An ordered monolayer of the aminosilane C10H12F5NSi (O-H* + R-SiMe2(NMe2) → O-SiMe2R* + HNMe2, R = pentafluorophenyl) on α-Al2O3(0001) (hydroxylated, 15.3 μ-OH/nm²) (3.41 molecules per nm², 2 per cell) was studied in r2SCAN+rVV10 on rev-vdW-DF2 geometries (remark: this kind of calculation missed its lab check; such changes were mostly too negative; includes a rearrangement of the surface), where its change in work function on coating (the step in the vacuum level, with no band bending) equals 2.86 eV.
Within rev-vdW-DF2, an ordered monolayer of the alcohol C8H18O (R-OH → RO* + H*, R = octyl, H* on a surface anion) on bare tetragonal SrTiO3(001), SrO-ended (4.95 molecules per nm², 3 per cell) (remark: this kind of calculation missed its lab check; such changes were mostly too negative) is found to have a change in work function on coating (the step in the vacuum level, with no band bending) of 1.86 eV.
An ordered monolayer of the amine C10H6F17N (R-NH2 → RNH2*, R = 1H,1H,2H,2H-perfluorodecyl) on bare Ru(0001) (2.65 molecules per nm², 1 per cell) was studied in rev-vdW-DF2 (remark: this kind of calculation missed its lab check; such changes were mostly too negative), where its change in work function on coating equals -1.29 eV.
Within r2SCAN+rVV10 on rev-vdW-DF2 geometries, an ordered monolayer of the carboxylic acid C7HF5O2 (R-COOH → RCOO* + ½ H2, R = pentafluorophenyl) on adsorbate-free TiN(100) (2.8 molecules per nm², 1 per cell) (remark: this kind of calculation missed its lab check; such changes were mostly too negative) is found to have a change in work function on coating of 1.23 eV.
Within BEEF-vdW on rev-vdW-DF2 geometries, an ordered monolayer of the carboxylic acid C12H22O2 (R-COOH → RCOO* + ½ H2, R = undec-10-enyl) on pristine Ag(111) (5.56 molecules per nm², 2 per cell) (remark: this kind of calculation missed its lab check; such changes were mostly too negative) is found to have a change in work function on coating of 0.30 eV.
Within optB88-vdW on rev-vdW-DF2 geometries, an ordered monolayer of the thiol C6H6S (R-SH → RS* + H*, R = phenyl, H* on a surface anion) on adsorbate-free AlN(10-10) (2.59 molecules per nm², 2 per cell) (remark: this kind of calculation missed its lab check; such changes were mostly too negative) is found to have a change in work function on coating (the step in the vacuum level, with no band bending) of -0.64 eV.
An ordered monolayer of the sulfonic acid C4H10O3S (R-SO3H → RSO3* + ½ H2, R = butyl) on adsorbate-free NiAl(110) (3.46 molecules per nm², 2 per cell) was studied in rev-vdW-DF2 (remark: this kind of calculation missed its lab check; such changes were mostly too negative), where its change in work function on coating equals -0.72 eV.
An ordered monolayer of the phosphonic acid C11H23O3P (R-PO(OH)2 → RPO3H* + H*, R = undec-10-enyl, H* on a surface anion) on uncoated rutile-phase TiO2(110) (5.23 molecules per nm², 2 per cell) was studied in r2SCAN+rVV10 on rev-vdW-DF2 geometries (remark: this kind of calculation missed its lab check; sensitive to the slab's thickness; such changes were mostly too negative; not every molecule is bonded to the surface; protons moved, so the layer isn't quite the equation's product), where its change in work function on coating (the step in the vacuum level, with no band bending) equals -1.14 eV.
Within rev-vdW-DF2, an ordered monolayer of the aminosilane C15H35NOSi (O-H* + R-SiMe2(NMe2) → O-SiMe2R* + HNMe2, R = 11-hydroxyundecyl) on 4H-SiC(0001), with one OH on each top Si atom (2.44 molecules per nm², 1 per cell) (remark: this kind of calculation missed its lab check; on the hexagonally stacked one of this polytype's two terraces; such changes were mostly too negative; the uncoated slab has two close forms, which differ in work function) is found to have a change in work function on coating (the step in the vacuum level, with no band bending) of 0.61 eV.
Within r2SCAN+rVV10 on rev-vdW-DF2 geometries, an ordered monolayer of the phosphonic acid C10H6F17O3P (R-PO(OH)2 → RPO3H* + H*, R = 1H,1H,2H,2H-perfluorodecyl, H* on a surface anion) on clean hexagonal La2O3(0001) (2.99 molecules per nm², 2 per cell) (remark: this kind of calculation missed its lab check; such changes were mostly too negative; protons moved, so the layer isn't quite the equation's product; includes a rearrangement of the surface) is found to have a change in work function on coating (the step in the vacuum level, with no band bending) of 1.30 eV.
An ordered monolayer of the alcohol C18H38O (R-OH → RO* + ½ H2, R = octadecyl) on pristine Ir(111) (5.24 molecules per nm², 1 per cell) was studied in optB88-vdW on rev-vdW-DF2 geometries (remark: this kind of calculation missed its lab check; such changes were mostly too negative; noisy by about 0.05 eV), where its change in work function on coating equals -1.17 eV.
Within rev-vdW-DF2, an ordered monolayer of the carboxylic acid C7H6O2 (R-COOH → RCOO* + ½ H2, R = phenyl) on pristine Nb(110) (5.21 molecules per nm², 2 per cell) (remark: this kind of calculation missed its lab check; such changes were mostly too negative; a carboxylate has bent over, and binds through its carbon too) is found to have a change in work function on coating of -1.06 eV.
An ordered monolayer of the thiol C2H6S (R-SH → RS* + ½ H2, R = ethyl) on pristine Pt(111) (4.28 molecules per nm², 2 per cell) was studied in rev-vdW-DF2 (remark: this kind of calculation missed its lab check; such changes were mostly too negative), where its change in work function on coating equals -2.27 eV.
An ordered monolayer of the phosphonic acid C4H11O3P (R-PO(OH)2 → RPO3H* + H*, R = butyl, H* on a surface anion) on clean monoclinic ZrO2(001) (3.73 molecules per nm², 1 per cell) was studied in BEEF-vdW on rev-vdW-DF2 geometries (remark: this kind of calculation missed its lab check; such changes were mostly too negative; the surface may rebuild to a lower form), where its change in work function on coating (the step in the vacuum level, with no band bending) equals -1.20 eV.
Within rev-vdW-DF2, an ordered monolayer of the amine C6H7N (R-NH2 → RNH2*, R = phenyl) on uncoated rutile-phase GeO2(110) (3.74 molecules per nm², 2 per cell) (remark: this kind of calculation missed its lab check; sensitive to the slab's thickness; such changes were mostly too negative; not every molecule is bonded to the surface) is found to have a change in work function on coating (the step in the vacuum level, with no band bending) of -2.84 eV.
Within optB88-vdW on rev-vdW-DF2 geometries, an ordered monolayer of the aminosilane C8H21NSi (O-H* + R-SiMe2(NMe2) → O-SiMe2R* + HNMe2, R = butyl) on hydroxylated m-HfO2(-111) with 2.3 μ1-OH and 2.3 bridging OH per nm² (2.29 molecules per nm², 1 per cell) (remark: this kind of calculation missed its lab check; such changes were mostly too negative) is found to have a change in work function on coating (the step in the vacuum level, with no band bending) of -0.29 eV.
An ordered monolayer of the thiol C11H25NS (R-SH → RS* + ½ H2, R = 11-aminoundecyl) on bare Mo(110) (4.77 molecules per nm², 1 per cell) was studied in r2SCAN+rVV10 on rev-vdW-DF2 geometries (remark: this kind of calculation missed its lab check; such changes were mostly too negative), where its change in work function on coating equals -2.27 eV.
Within optB88-vdW on rev-vdW-DF2 geometries, an ordered monolayer of the phosphonic acid C12H24F3O3P (R-PO(OH)2 → RPO3H* + H*, R = 12,12,12-trifluorododecyl, H* on a surface anion) on bare wurtzite ZnO(10-10) (3.98 molecules per nm², 2 per cell) (remark: this kind of calculation missed its lab check; such changes were mostly too negative; protons moved, so the layer isn't quite the equation's product) is found to have a change in work function on coating (the step in the vacuum level, with no band bending) of 0.73 eV.
An ordered monolayer of the alkyne C12H5F17 (Si-H* + R-C≡CH → Si-CH=CHR*, R = 1H,1H,2H,2H-perfluorodecyl) on H-passivated Si(110) surface with one H per top-layer Si (2.39 molecules per nm², 1 per cell) was studied in optB88-vdW on rev-vdW-DF2 geometries (remark: this kind of calculation missed its lab check; such changes were mostly too negative), where its change in work function on coating (the step in the vacuum level, with no band bending) equals 0.55 eV.
Within rev-vdW-DF2, an ordered monolayer of the thiol C11H22S (R-SH → RS* + ½ H2, R = undec-10-enyl) on pristine Al(111) (3.63 molecules per nm², 1 per cell) (remark: this kind of calculation missed its lab check; such changes were mostly too negative; a thicker slab binds a little more weakly) is found to have a change in work function on coating of -0.58 eV.
Within rev-vdW-DF2, an ordered monolayer of the carboxylic acid C3H6O2 (R-COOH → RCOO* + H*, R = ethyl, H* on a surface anion) on adsorbate-free GaN(10-10) (3.04 molecules per nm², 1 per cell) (remark: this kind of calculation missed its lab check; such changes were mostly too negative) is found to have a change in work function on coating (the step in the vacuum level, with no band bending) of -1.60 eV.
Within r2SCAN+rVV10 on rev-vdW-DF2 geometries, an ordered monolayer of the sulfonic acid C12H26O3S (R-SO3H → RSO3* + H*, R = dodecyl, H* on a surface anion) on bare β-Ga2O3(010) (4.37 molecules per nm², 3 per cell) (remark: this kind of calculation missed its lab check; such changes were mostly too negative) is found to have a change in work function on coating (the step in the vacuum level, with no band bending) of -1.21 eV.
An ordered monolayer of the sulfonic acid C12H26O3S (R-SO3H → RSO3* + H*, R = dodecyl, H* on a surface anion) on uncoated rutile-phase SnO2(110) (4.66 molecules per nm², 2 per cell) was studied in r2SCAN+rVV10 on rev-vdW-DF2 geometries (remark: this kind of calculation missed its lab check; sensitive to the slab's thickness; such changes were mostly too negative; not every molecule is bonded to the surface), where its change in work function on coating (the step in the vacuum level, with no band bending) equals -1.26 eV.
Within BEEF-vdW on rev-vdW-DF2 geometries, an ordered monolayer of the carboxylic acid C8H8O2 (R-COOH → RCOO* + ½ H2, R = benzyl) on pristine Au(111) (4.58 molecules per nm², 2 per cell) (remark: this kind of calculation missed its lab check; such changes were mostly too negative; without the herringbone reconstruction) is found to have a change in work function on coating of -0.36 eV.
Within r2SCAN+rVV10 on rev-vdW-DF2 geometries, an ordered monolayer of the sulfonic acid C6H6O3S (R-SO3H → RSO3* + ½ H2, R = phenyl) on pristine Co(0001) (3.81 molecules per nm², 2 per cell) (remark: this kind of calculation missed its lab check; such changes were mostly too negative) is found to have a change in work function on coating of -2.69 eV.
An ordered monolayer of the thiol C10H5F17S (R-SH → RS* + H*, R = 1H,1H,2H,2H-perfluorodecyl, H* on a surface anion) on adsorbate-free MgO(100) (3.25 molecules per nm², 2 per cell) was studied in rev-vdW-DF2 (remark: this kind of calculation missed its lab check; such changes were mostly too negative; protons moved, so the layer isn't quite the equation's product), where its change in work function on coating (the step in the vacuum level, with no band bending) equals 1.72 eV.
An ordered monolayer of the phosphonic acid C2H7O3P (R-PO(OH)2 → RPO3H* + ½ H2, R = ethyl) on pristine Ni(111) (3.21 molecules per nm², 1 per cell) was studied in rev-vdW-DF2 (remark: this kind of calculation missed its lab check; such changes were mostly too negative), where its change in work function on coating equals -1.38 eV.
An ordered monolayer of the amine C10H6F17N (R-NH2 → RNH2*, R = 1H,1H,2H,2H-perfluorodecyl) on bare WC(0001), ending in W (3.42 molecules per nm², 1 per cell) was studied in rev-vdW-DF2 (remark: this kind of calculation missed its lab check; such changes were mostly too negative), where its change in work function on coating equals -1.34 eV.
An ordered monolayer of the thiol C7H8S (R-SH → RS* + ½ H2, R = benzyl) on pristine Rh(111) (4.6 molecules per nm², 2 per cell) was studied in rev-vdW-DF2 (remark: this kind of calculation missed its lab check; such changes were mostly too negative), where its change in work function on coating equals -1.63 eV.
An ordered monolayer of the silanetriol C10H7F17O3Si (O-H* + R-Si(OH)3 → O-Si(OH)2R* + H2O, R = 1H,1H,2H,2H-perfluorodecyl) on α-quartz SiO2(10-10) with 7.6 vicinal silanols per nm² (3.82 molecules per nm², 1 per cell) was studied in optB88-vdW on rev-vdW-DF2 geometries (remark: this kind of calculation missed its lab check; such changes were mostly too negative; the silanes aren't cross-linked), where its change in work function on coating (the step in the vacuum level, with no band bending) equals 2.07 eV.
Within BEEF-vdW on rev-vdW-DF2 geometries, an ordered monolayer of the thiol C4H10S (R-SH → RS* + ½ H2, R = butyl) on pristine Re(0001) (4.36 molecules per nm², 2 per cell) (remark: this kind of calculation missed its lab check; such changes were mostly too negative) is found to have a change in work function on coating of -1.62 eV.
An ordered monolayer of the thiol C6H6S (R-SH → RS* + H*, R = phenyl, H* on a surface anion) on adsorbate-free RuO2(110) (2.55 molecules per nm², 1 per cell) was studied in BEEF-vdW on rev-vdW-DF2 geometries (remark: this kind of calculation missed its lab check; r2SCAN+rVV10's magnetism here may be an artefact; such changes were mostly too negative; without spin, though the layer may be magnetic), where its change in work function on coating equals -1.12 eV.